DFT results

## Fe2 N1 Ni1 Pt1 (P4/mmm), under an applied pressure of 15 GPa
GGA-PBEsol results
change in volume: -5.250 %

## H1 Ni1 Se2 (Pmn21)
BEEF-vdW results
reflectance at 589 nm: 49.06 %
refractive index at 589 nm: 2.097
extinction coefficient at 589 nm: 2.622
refractive index at 193 nm: 1.764
extinction coefficient at 193 nm: 0.859

## Cu1 In1 O1 (P21/m)
WC results
remark: doubtful: it includes the strain energy of another functional's geometry
formation energy: -0.43 eV per atom

## B2 Ba1 In2 O7 (Cmcm), lattice fixed to that of BaGa2B2O7
GGA-PBEsol results
theoretical band gap: 2.85 eV

## Fe7 Pd1 (Pmmm)
EAM (force field) results
volume: 12.0 Å³ per atom

## Co4 Fe4 Hf1 In4 Zr3 (P-43m)
MACE-MPA-0 (machine-learned potential) results
shear modulus (Hill average): 59.71 GPa
Young's modulus (Hill average): 154.8 GPa
elastic constant C11: 175.5 GPa
elastic constant C12: 102.6 GPa
elastic constant C44: 83.16 GPa
Poisson's ratio (Hill average): 0.297

## ZnSnSe (P3m1)
HSE results
density of states within about 0.2 eV of the Fermi level: 0.314 states/eV per atom
mean Fermi velocity: 8.727 10⁵ m/s

## Cd1 Pb1 Se2 (P4/mmm)
PET-OMat-S (machine-learned potential) results
shear modulus (Hill average): 25.11 GPa
Young's modulus (Hill average): 64.16 GPa
elastic constant C11: 80.48 GPa
elastic constant C12: 45.98 GPa
elastic constant C13: 18.10 GPa
elastic constant C33: 107.5 GPa

## Co2 Ge2 Pd1 Pt1 (Amm2), under an applied pressure of 3 GPa
PBEsol+DMFT results
largest lasting moment of a d shell in the paramagnet: 0.711 μB
largest instantaneous moment of a d shell: 1.526 μB
mass enhancement of the quasiparticles: 2.311

## TaPd5Zn4 (P4/mmm)
LDA results
volume: 13.6 Å³ per atom

## La1 Mg4 Zn1 (Pmma)
HSE12s results
density of states within about 0.4 eV of the Fermi level: 0.432 states/eV per atom

## HfTaV2O6 (R3)
r²SCAN results
remark: not the ground state
magnetic moment: 0.50 μB per atom

## cinnabar-type HgSe (P3221), on the lattice of HgS
GW (G₀W₀@PBE) results
theoretical smallest direct gap: 1.145 eV
experiment: unstrained HgSe (F-43m): band gap 0.0 eV (zero-gap material)

## Ca4 Hf1 O8 Pt1 (P2/m), (010)-plane biaxial strain: -4.5%, cell clamped out of plane
GGA-PBEsol results
theoretical smallest direct gap: 1.333 eV

## Cd1 Hg1 O6 Zn4 (P3m1)
MACE-MPA-0+D3(BJ) (machine-learned potential) results
volume: 13.7 Å³ per atom

## Mg6 O8 Sn1 (Fm-3m)
rigid-ion Morse (force field) results
bulk modulus: 133 GPa

## Mn2CrSnS6 (R3)
HISS results
largest spin moment on one atom: 4.408 μB

## Mg1 Se3 Te1 Zn3 (Cm)
r²SCAN results
hole mass (harmonic mean over directions): 0.385 m_e

## Al1 As4 Ga1 In3 P1 (C2), biaxial ε∥ = -3%, (100) plane
GGA-PBEsol results
energy relative to the unstrained cell: 14.06 meV/atom
mean in-plane stress, positive in tension: -2.961 GPa

## Cr1 Ir7 (Fm-3m)
HSE results
elastic constant C44: 298.4 GPa
largest spin moment on one atom: 3.060 μB
Poisson's ratio (Hill average): 0.215
longitudinal speed of sound in a polycrystal: 5.732 km/s
transverse speed of sound in a polycrystal: 3.453 km/s
elastic Debye temperature: 472.8 K

## Ga3 Ir3 Nb1 Ta2 (Ama2)
LDA results
density of states within about 0.4 eV of the Fermi level: 0.385 states/eV per atom

## B4 C2 Rh1 Ru3 Y2 (C222)
GGA-PBEsol results
remark: doubtful: the average over energy may be far from the value at the Fermi level itself, and can even change the other way
density of states within about 0.4 eV of the Fermi level: 0.682 states/eV per atom

## Ba4 Bi2 Se1 (I4/mmm)
MACE-MPA-0+D3(BJ) (machine-learned potential) results
remark: without LO-TO splitting
highest zone-center phonon: 205 cm⁻¹

## Mg2 O5 Zn3 (Imm2), biaxial ε∥ = -4.5%, (001) plane
r²SCAN results
theoretical smallest direct gap: 2.082 eV
experiment: Zn0.6Mg0.4O (alloy, wurtzite, P63mc): optical gap 4.35 eV (film, 298 K, direct-gap plot, excitonic edge, barrier layer, optical transmittance)